Simulation summary

Formula; System; Functional; Remark; Result
SiCl2CH2CHCH2(a) → CH2CHCH2(a) + SiCl2(a), NiSi(111), Ni/Si termination; -; optB88-vdW//rev-vdW-DF2; "the same calculation in rev-vdW-DF2 missed its lab check; the saddle has no imaginary mode on a rigid slab"; activation barrier from the adsorbed reactant 1.47 eV
elementary step MoO2Cl* + * → MoO2* + Cl* on tetragonal MoSi2(112) with Si termination; -; r2SCAN+rVV10//rev-vdW-DF2; "the same calculation in rev-vdW-DF2 missed its lab check; the surface itself rearranges"; activation barrier from the adsorbed reactant 0.42 eV
the reaction SiHF2* → SiF2* + H* on Mo(110); -; RPBE//rev-vdW-DF2; -; activation barrier from the adsorbed reactant 0.10 eV
reaction Ru(tmm)(CO)3* → Ru(CO)3* + tmm* on Ru(0001) precovered with 3.1 tmm per nm²; 1.59 nm² cell, tmm: trimethylenemethane; rev-vdW-DF2; "this method missed its lab check on clean surfaces' barriers; only an estimate, as no saddle converged"; "activation barrier from the adsorbed reactant 2.21 eV; energy of the transition state relative to the gas-phase reactant 1.74 eV"
SiClCH3(ads) → SiCH3(ads) + Cl(ads) on Si-terminated PtSi(011) (axes b < a < c); -; r2SCAN+rVV10//rev-vdW-DF2; the same calculation in rev-vdW-DF2 missed its lab check; activation barrier from the adsorbed reactant 0.23 eV
surface reaction Al(CH3CH(CH2)CH3)2F(ads) → Al(CH3CH(CH2)CH3)F(ads) + CH3CH(CH2)CH3(ads) on γ-TiAl(110) with Al termination; -; RPBE//rev-vdW-DF2; -; "activation barrier from the adsorbed reactant 0.09 eV; energy of the transition state relative to the gas-phase reactant -0.28 eV"
RhO(CH2CHCHCH2)(a) → Rh(CH2CHCHCH2)(a) + O(a) on the Rh(111) facet; -; rev-vdW-DF2; "this method missed its lab check; the saddle has no imaginary mode on a rigid slab; DFT didn't follow the whole path"; activation barrier from the adsorbed reactant 0.02 eV
surface reaction CH3NH_ads → CH3N_ads + H_ads on HfN(100), Hf/N termination; -; optB88-vdW//rev-vdW-DF2; "the same calculation in rev-vdW-DF2 missed its lab check; the program warned about an electronic state"; activation barrier from the adsorbed reactant 1.57 eV
conversion of Mo(N(CH3)2) to Mo plus N(CH3)2 (all adsorbed) on a Mo3Si(110) slab terminated by Si atoms; -; r2SCAN+rVV10//rev-vdW-DF2; the same calculation in rev-vdW-DF2 missed its lab check; activation barrier from the adsorbed reactant 0.81 eV
SiI2N(C(CH3)(NCH3))(CH3)* → Me-amd* + SiI2* on Si-terminated IrSi(011) (b < a < c); Me-amd: N,N'-dimethylacetamidinate; RPBE//rev-vdW-DF2; -; activation barrier from the adsorbed reactant 0.73 eV
IrH(PF3)(a) → IrH(a) + PF3(a), IrAl(110), Al/Ir termination; -; rev-vdW-DF2; "this method missed its lab check; only an estimate, as no saddle converged"; activation barrier from the adsorbed reactant 1.05 eV
Al(CH3)3I* → Al(CH3)2I* + CH3* on Al-terminated Al3Ti(110); -; rev-vdW-DF2; "this method missed its lab check; only an estimate, as no saddle converged"; activation barrier from the adsorbed reactant 0.38 eV
CH3C* dissociation into CH3* and C* on Ir(111); -; rev-vdW-DF2; this method missed its lab check; activation barrier from the adsorbed reactant 1.80 eV
NO* dissociation to N* and O* on the Si-terminated Mo5Si3(110) surface; -; rev-vdW-DF2; this method missed its lab check; activation barrier from the adsorbed reactant 0.33 eV
surface reaction CH3CH2CHC_ads → CH3CHCHC_ads + H_ads on RhAl(110), Al/Rh termination; -; r2SCAN+rVV10//rev-vdW-DF2; the same calculation in rev-vdW-DF2 missed its lab check; activation barrier from the adsorbed reactant 0.85 eV
the reaction CH3CH* → CH2CH* + H* on Si-terminated MnP-type RhSi(011) (axes b < a < c); -; optB88-vdW//rev-vdW-DF2; the same calculation in rev-vdW-DF2 missed its lab check; activation barrier from the adsorbed reactant 0.94 eV
CH3NCH2(a) → CH3NCH(a) + H(a) on the W(110) facet; -; RPBE//rev-vdW-DF2; -; "activation barrier from the adsorbed reactant 0.29 eV; energy of the transition state relative to the gas-phase reactant -1.49 eV"
the reaction Ti(CH3CH(CH3)O)2(NH)* → Ti(CH3CH(CH3)O)2N* + H* on N/Ti-terminated TiN(100); -; rev-vdW-DF2; this method missed its lab check; activation barrier from the adsorbed reactant 1.21 eV
reaction Ti(CH3)* → Ti* + CH3* on Si-terminated C49-TiSi2(021) (axes a < c < b); -; optB88-vdW//rev-vdW-DF2; the same calculation in rev-vdW-DF2 missed its lab check; activation barrier from the adsorbed reactant 1.12 eV
the reaction Si3H8* → SiH3SiH2SiH2* + H* on Si-terminated CoSi2(111) precovered with 16.1 Si per nm²; 1.12 nm² cell; optB88-vdW//rev-vdW-DF2; the same calculation in rev-vdW-DF2 missed its lab check on clean surfaces' barriers; "activation barrier from the adsorbed reactant 0.65 eV; reverse activation barrier from the separately adsorbed products 1.57 eV; energy of the transition state relative to the gas-phase reactant 0.07 eV"
transformation of surface-bound MoO(NH2)Cl into surface-bound MoO(HCl)(NH) on the Mo/N-terminated (001) facet of β-phase Mo2N; -; RPBE//rev-vdW-DF2; -; activation barrier from the adsorbed reactant 2.72 eV
dissociation of adsorbed Ta(NH)Br to adsorbed TaBr and NH on N-terminated ε-TaN(10-11); -; optB88-vdW//rev-vdW-DF2; "the same calculation in rev-vdW-DF2 missed its lab check; the saddle has no imaginary mode on a rigid slab"; activation barrier from the adsorbed reactant 0.80 eV
the reaction CH2CHC* → CH2* + CHC* on Co/Si-terminated CoSi(100); -; RPBE//rev-vdW-DF2; -; activation barrier from the adsorbed reactant 1.53 eV
surface reaction CH3O_ads → HCHO_ads + H_ads on Al3Sc(111), Al/Sc termination; -; optB88-vdW//rev-vdW-DF2; the same calculation in rev-vdW-DF2 missed its lab check; activation barrier from the adsorbed reactant 1.30 eV